Simulation summary

4H-SiC (space group P63mc), V on C's site, 4H polytype, quasi-cubic (k) C site, charge +3, V relaxed off the site, like an interstitial beside a vacancy, no free-carrier scattering, averaged over directions by HSE06 (partly with r2SCAN force constants) + T-matrix and Boltzmann transport (remark: the same calculation in r2SCAN missed its lab check on dopants that give free carriers; the defect's scattering is probably a little low; rough, as it's largely extrapolated to long waves; from a small supercell, whose images affect the defect strongly) => 300 K lattice thermal conductivity at a defect density of 1E21 cm-3 60.2 W/(m·K)